Calculated properties

1. atomic F adsorbed on α-cristobalite SiO2(101) with 4.9 Cl per nm², coverage 0.61 per nm², reacted: on 1 Si, Cl came loose from the slab, and in the surface 1 Si-Cl bond opened: r2SCAN+rVV10 (remark: not checked against measurements; other products may be lower) reactive chemisorption energy, gas-phase reference (negative = exothermic) -2.34 eV
2. WCl5 adsorbed on bare Si(100), with buckled dimers (p(2×2)), coverage 0.85 per nm², reacted: split into WCl3 (on Si) and 2 × Cl (on Si), 2 W-Cl bonds opened: RPBE-D3//r2SCAN+rVV10 (remark: the same calculation in r2SCAN+rVV10 missed its lab check; other products may be lower) reactive chemisorption energy, gas-phase reference (negative = exothermic) -3.86 eV